Compound  Symmetry  System  Theory  Volume per atom [Å^3/atom]
NiPO4  P3121  -  r2SCAN meta-GGA  12.8
CuPt3O4  Pm-3n  -  r2SCAN meta-GGA  11.5
Na3Au5Ga7  C2  no spin  r2SCAN meta-GGA  20.0
LiScAgSi2  I-4m2  -  r2SCAN meta-GGA  16.4